Y<sub>3</sub>TlP<sub>4</sub> (No. 221), neutral phosphorus-site vacancy (next to 6 Y), supercell size: 32 atoms by LDA => D(E) averaged from about 0.4 eV below to about 0.4 eV above E<sub>F</sub> 0.341 states/eV per atom
SiO<sub>2</sub>(1 1 0) (No. 82), slab thickness = 18.8 Å by PBE => E<sub>vac</sub> − E<sub>VBM</sub> 8.1 eV [experiment: SiO2 (amorphous): ionisation energy = 9.4 eV]
RuCuAl4 (I422), Si substituting for Al, 1 in 16 by PBEsol => D(E) averaged from about 0.4 eV below to about 0.4 eV above E<sub>F</sub> 0.474 states/eV per atom
PbSO3 (Pnma), (001) surface, 13.5 Å film by LDA => conduction band minimum below the vacuum level 3.0 eV
C14 TaCr<sub>2</sub>(10-10), slab thickness = 8.4 Å by PBEsol (remark: doubtful) => γ<sub>surf</sub> 3.5 J/m^2
BaBrI, two-dimensional crystal by PBEsol => calculated widest band gap in the vicinity of the Fermi level 4.424 eV, calculated E<sub>gap</sub> (HOMO-LUMO) 4.424 eV
InGaNAs (No. 156), neutral nitrogen-site vacancy, relative to the pure elements, supercell of 36 atoms by PBEsol => ΔE<sub>f</sub> 1.2 eV
IrTe<sub>2</sub>(0 1 0) (No. 12), slab thickness = 6.0 Å by PBE (remark: doubtful: it includes the strain energy of another functional's geometry) => γ<sub>surf</sub> 1.0 J/m^2